DFT results

According to r2SCAN+rVV10 with HSE06 band edges, BaNiO3 (10-10) (P63/mmc) with a GeO2 (10-10) (P3121) overlayer has a valence band lineup (GeO2 measured from BaNiO3) of -0.59 eV and a conduction band lineup (GeO2 measured from BaNiO3) of 1.68 eV.
At the r2SCAN level, Ca on La's site next to Sr on La's site in rhombohedral LaAlO3 (R-3c) shows a lowest energy found at a separation of 5.36 Å relative to the nearest-neighbor pair (charge state -2) of -0.04 eV and a lowest energy found at a separation of 5.37 Å relative to the nearest-neighbor pair (charge state -2) of -0.04 eV.
At the HSE06 + SOC level, BaCuScSe3 (Cmcm) shows an intrinsic carrier conc. (T = 600 K) of 6.2e+13 per cm³.
At the r2SCAN+U shifted to the HSE06 gap level, AlV3O6 (C2) shows a direct absorption coefficient at 589 nm of 7.8 per μm.
According to r2SCAN, Ir-193 Mossbauer data on Sc3IrGa3Sn2 (P-62m) has a QS(Ir) of 0.42 mm/s, an iridium electric field gradient (Vzz) of 2.71 ×10²¹ V/m² and an Ir quadrupolar asymmetry parameter ηQ of 0.00.
According to HSE06, Zr-site Nb in zirconium(IV) fluoride (ZrF4) (P21/c) has a (0/−1) CTL above the VBM of 6.86 eV and a (0/−1) CTL below the CBM of 0.98 eV.
At the r2SCAN level, ZrNb(PO4)3 (R3c) (at a temperature of 300 K) shows a lattice thermal conductivity along the a axis of 1.7 W/m·K, a b-direction phonon thermal conductivity kph of 1.7 W/m·K and a κL along c of 1.4 W/m·K.
At the r2SCAN level, a random alloy of SrRuAsO6 (P-31m) shows a net spin magnetic moment per atom of 0.00 μ_B/atom.
At the r2SCAN+rVV10 and r2SCAN level, claudetite (arsenious oxide) (P21/c) shows a m* (hole polaron) of 7.3 mₑ.
At the r2SCAN+rVV10 with HSE06 band edges level, Bi2GeTe4 (0001) (R-3m) with a Sb2S3 (100) (Pnma) overlayer (remark: this method missed its lab check) shows a conduction band lineup (Sb2S3 measured from Bi2GeTe4) of 1.10 eV.
According to r2SCAN with HSE06 band edges, Ge-site Al in gamma-dicalcium germanate (in the growth environment that most promotes this defect) has a defect formation energy ΔHD,q (q = +1, EF = EV) of 1.13 eV, a defect formation energy ΔHD,q (q = 0, EF = EV) of 1.18 eV and a defect formation energy ΔHD,q (q = -1, EF = EV) of 3.20 eV.
At the r2SCAN level, Mg3Pt2Al (Fd-3m) shows a lowest volume plasmon energy Ep of 14.77 eV.
According to r2SCAN, ramsdellite manganese(IV) oxide (Pnma) has an antiferromagnetic ordering temperature of 77 K, a magnetic ordering temperature in the mean-field approximation of 186 K, an asymptotic Curie temperature of -176 K, a magnon bandwidth of 37 meV, a maximum spin-wave velocity of 8.7 km s⁻¹ and a lowest spin-wave speed c_min of 1.7 km s⁻¹. When MnO2 (phase not stated) is measured, the Néel temperature is 90 K and the Curie-Weiss temperature is -480 K.
According to r2SCAN shifted to the HSE06 gap, Ca3TaN3 (Cmcm) has a direct absorption coefficient at 589 nm of 20 per μm.
According to r2SCAN, tellurium pentoxide (Te2O5) (P21) has a one-dimensional rms displacement of Te atoms at 0 K of 0.031 angstrom and a one-dimensional rms displacement of O atoms at 0 K of 0.057 angstrom.
According to r2SCAN + SOC, MgCrPt6 (P4/mmm) has a magnetocrystalline anisotropy energy per unit volume of 2.55 MJ/m³ and a magnetocrystalline energy of 1.9 meV per magnetic atom.
At the HSE06 level, Rh2AsO6 (P42/mnm) shows a largest absolute integrated magnetization in any Rh atomic sphere of 0.46 μB.
At the r2SCAN level, BaInIO6 (P312) shows a u_rms,∥c(Ba, 298 K) of 0.081 angstrom, a u_rms of Ba perpendicular to c at 298 K of 0.102 angstrom, a u_rms,∥c(In, 298 K) of 0.102 angstrom, a u_rms of In perpendicular to c at 298 K of 0.073 angstrom, a u_rms,∥c(I, 298 K) of 0.085 angstrom and a u_rms of I perpendicular to c at 298 K of 0.068 angstrom.
At the r2SCAN + SOC level, holes in WMo2Se2S4 (P3m1) (remark: The undoped crystal's own electrons and holes change the coefficient by 10 μV/K or more up to 10¹⁹ per cm³ at 900 K, and the second set's often at heavier doping and lower temperature too. Those values hang on the gap, and on giving electrons and holes the same relaxation time. r2SCAN usually makes a gap too narrow. HSE06 gives these bands a gap of 1.08 eV) shows a maximum PF/τ at 300 K of 5.4 ×10¹⁰ W/(m K² s), a maximum PF/τ at 600 K of 15 ×10¹⁰ W/(m K² s) and a maximum PF/τ at 900 K of 26 ×10¹⁰ W/(m K² s).
At the HSE06 + SOC level, holes in TiCoRuAl (F-43m) shows a maximum PF/τ at 300 K of 10 ×10¹⁰ W/(m K² s), a maximum PF/τ at 600 K of 29 ×10¹⁰ W/(m K² s) and a maximum PF/τ at 900 K of 60 ×10¹⁰ W/(m K² s).
At the r2SCAN level, a neutral Pd vacancy defect in Ni3PdSi4 (P21/m) (at the Pd-rich extreme) (remark: ends as Ni on Pd's site beside a vacancy of Ni) shows a formation energy of 1.9 eV.
At the r2SCAN level, V8Os (I4/mmm) shows an osmium electric field gradient (Vzz) of 9.13 ×10²¹ V/m², an Os quadrupolar asymmetry parameter ηQ of 0.00, an Os quadrupolar coupling constant CQ (absolute value) of 190 MHz and a highest nuclear quadrupole resonance frequency of osmium of 95.0 MHz.
At the r2SCAN level, La5Cu (P4/mmm) shows a copper electric field gradient (Vzz) of -1.03 ×10²¹ V/m², a Cu quadrupolar coupling constant CQ (absolute value) of 5.47 MHz and a highest nuclear quadrupole resonance frequency of copper of 2.74 MHz.
At the r2SCAN with HSE06 band edges level, O-site Cl in tungstia (WO3) (P21/c) (crystallographic site 4e at (0.25, 0.18, 0.49), synthesis conditions most favoring the defect) (remark: further charges may be stable) shows a defect formation energy ΔHD,q (q = 0, EF = EV) of 1.44 eV.